Simulation summary

Ni6FeMn in P4/mmm, biaxial ε_∥ = +1.2%, (110) plane by PW91 => density of states within about 0.2 eV of the Fermi level 0.793 states/eV per atom, spin polarisation near the Fermi level -37.39 %, largest spin moment on one atom 3.329 μB
Sc2In in P63/mmc, -3.6% biaxial strain in the (10-10) plane by PBEsol => density of states within about 0.2 eV of the Fermi level 1.288 states/eV per atom, energy relative to the unstrained cell 25.82 meV/atom, mean in-plane stress, positive in tension -5.380 GPa
B2 CoFe in Pm-3m by PBEsol (remark: doubtful) => density of states within about 0.2 eV of the Fermi level 0.752 states/eV per atom
TaHfSi2 in P21/m, on the lattice of ZrHfSi2 by PBEsol => density of states within about 0.2 eV of the Fermi level 0.467 states/eV per atom